r²SCAN predicts that Rb4NaCu3F12 (I4/mmm) has a Bader partial charge averaged over Rb sites of 0.90 e, a Bader partial charge averaged over Na sites of 0.91 e, a Bader partial charge averaged over Cu sites of 1.53 e and a Bader partial charge averaged over F sites of -0.76 e.

r²SCAN+rVV10 predicts that Y6IrCl10 (P-1, no. 2) has a Bader partial charge averaged over Y sites of 1.86 e, a Bader partial charge averaged over Ir sites of -3.15 e and a Bader partial charge averaged over Cl sites of -0.80 e.

r²SCAN gives Sr5Zn2In (I4/mcm, no. 140) a Bader partial charge averaged over Sr sites of 1.19 e, a Bader partial charge averaged over Zn sites of -1.53 e and a Bader partial charge averaged over In sites of -2.89 e.

r²SCAN predicts that Sc5Zr5Sn6 (Amm2) has a Bader partial charge averaged over Sc sites of 1.37 e, a Bader partial charge averaged over Zr sites of 1.00 e and a Bader partial charge averaged over Sn sites of -1.98 e.

r²SCAN predicts that NaCdScF6 (P42nm, no. 102) has a Bader partial charge averaged over Na sites of 0.91 e, a Bader partial charge averaged over Cd sites of 1.53 e, a Bader partial charge averaged over Sc sites of 2.26 e and a Bader partial charge averaged over F sites of -0.78 e.

r²SCAN gives Ba3BiHf2O9 (P-3m1, no. 164) a Bader partial charge averaged over Ba sites of 1.59 e, a Bader partial charge averaged over Bi sites of 2.21 e, a Bader partial charge averaged over Hf sites of 2.68 e and a Bader partial charge averaged over O sites of -1.37 e.

r²SCAN predicts that Sc3RuRh2Ga3 (P-62m, no. 189) has a Bader partial charge averaged over Sc sites of 1.56 e, a Bader partial charge averaged over Ru sites of -1.13 e, a Bader partial charge averaged over Rh sites of -1.56 e and a Bader partial charge averaged over Ga sites of -0.15 e.

r²SCAN+rVV10 predicts that C28H20N6 (P-1) has a Bader partial charge averaged over C sites of 0.22 e, a Bader partial charge averaged over H sites of 0.07 e and a Bader partial charge averaged over N sites of -1.26 e.

r²SCAN gives Hf2Ti3In3 (Immm, no. 71) a Bader partial charge averaged over Hf sites of 0.41 e, a Bader partial charge averaged over Ti sites of 0.80 e and a Bader partial charge averaged over In sites of -1.07 e.

r²SCAN+rVV10 predicts that HfSnBi (P4/nmm) has a Bader partial charge averaged over Hf sites of 1.37 e, a Bader partial charge averaged over Sn sites of -0.54 e and a Bader partial charge averaged over Bi sites of -0.83 e.

r²SCAN predicts that Ag7Au3In2 (Cmmm) has a Bader partial charge averaged over Ag sites of 0.02 e, a Bader partial charge averaged over Au sites of -0.43 e and a Bader partial charge averaged over In sites of 0.56 e.

r²SCAN predicts that Mg2TaN3 (Cmc21) has a Bader partial charge averaged over Mg sites of 1.71 e, a Bader partial charge averaged over Ta sites of 2.46 e and a Bader partial charge averaged over N sites of -1.96 e.

r²SCAN gives ZrTi2Al (P4/mmm, no. 123) a Bader partial charge averaged over Zr sites of 0.37 e, a Bader partial charge averaged over Ti sites of 0.48 e and a Bader partial charge averaged over Al sites of -1.33 e.

r²SCAN predicts that Sr2CaAl (P4/mmm, no. 123) has a Bader partial charge averaged over Sr sites of 1.12 e, a Bader partial charge averaged over Ca sites of -0.34 e and a Bader partial charge averaged over Al sites of -1.91 e.

r²SCAN+rVV10 gives Sr3MgO (Pm-3m) a Bader partial charge averaged over Sr sites of 1.18 e, a Bader partial charge averaged over Mg sites of -1.97 e and a Bader partial charge averaged over O sites of -1.58 e.

r²SCAN gives Sc4Pd3Au (R-3m) a Bader partial charge averaged over Sc sites of 1.62 e, a Bader partial charge averaged over Pd sites of -1.57 e and a Bader partial charge averaged over Au sites of -1.77 e.

r²SCAN+U+rVV10 gives vanadium tetrafluoride (C2/m, no. 12) a Bader partial charge averaged over V sites of 2.41 e and a Bader partial charge averaged over F sites of -0.60 e.

r²SCAN predicts that Mg3Cu8Ge (R3m, no. 160) has a Bader partial charge averaged over Mg sites of 1.58 e, a Bader partial charge averaged over Cu sites of -0.54 e and a Bader partial charge averaged over Ge sites of -0.45 e.

r²SCAN gives RbAcSiO4 (P21/m) a Bader partial charge averaged over Rb sites of 0.88 e, a Bader partial charge averaged over Ac sites of 2.31 e, a Bader partial charge averaged over Si sites of 3.28 e and a Bader partial charge averaged over O sites of -1.62 e.

r²SCAN gives AgGeSbO5 (C2/c, no. 15) a Bader partial charge averaged over Ag sites of 0.72 e, a Bader partial charge averaged over Ge sites of 2.50 e, a Bader partial charge averaged over Sb sites of 3.16 e and a Bader partial charge averaged over O sites of -1.28 e.

r²SCAN predicts that CaNiRh2Ga4 (R-3m) has a Bader partial charge averaged over Ca sites of 1.39 e, a Bader partial charge averaged over Ni sites of -0.17 e, a Bader partial charge averaged over Rh sites of -0.99 e and a Bader partial charge averaged over Ga sites of 0.19 e.

r²SCAN predicts that SrCaNi4Si2 (P-6m2, no. 187) has a Bader partial charge averaged over Sr sites of 1.34 e, a Bader partial charge averaged over Ca sites of 1.40 e, a Bader partial charge averaged over Ni sites of -0.61 e and a Bader partial charge averaged over Si sites of -0.15 e.

r²SCAN predicts that Ta4W3 (Cm) has a Bader partial charge averaged over Ta sites of 0.42 e and a Bader partial charge averaged over W sites of -0.56 e.

r²SCAN+rVV10 gives C18H20CuN6O10 (P-1, no. 2) a Bader partial charge averaged over Cu sites of 1.21 e, a Bader partial charge averaged over C sites of 0.89 e, a Bader partial charge averaged over O sites of -1.23 e, a Bader partial charge averaged over N sites of -1.28 e and a Bader partial charge averaged over H sites of 0.14 e.